Simulation summary

## an extra Br atom in amorphous W2N, in one cell, at the most stable site, with nearby atoms W 2.47, W 2.57, W 2.72, N 2.81, W 3.11 Å away, without zero-point energy
PBEsol on rescaled r²SCAN geometries results
remark: not checked against measurements; the glass itself settled at a site, which makes this unsure; a most stable site has a host atom moved to another place, and a lower one may have been missed; a learned potential made the glass
energy of solution per solute atom at the most favorable site with respect to gas-phase Br2: 0.19 eV

## excess argon atom in a-TiN, in one cell, at the most stable site, with nearby atoms Ti 2.68, Ti 2.71, N 2.76, N 2.77, Ti 2.82, Ti 2.89, N 2.93, N 2.94, N 3.06, N 3.07, Ti 3.23, Ti 3.36, Ti 3.37 Å away, without zero-point energy
PBEsol on rescaled r²SCAN geometries results
remark: not checked against measurements; a site's energy may be too low, if the glass itself settled; a most stable site has a host atom moved to another place, and a lower one may have been missed; a learned potential made the glass
ΔE_sol,min per atom (Ar gas reference): 2.49 eV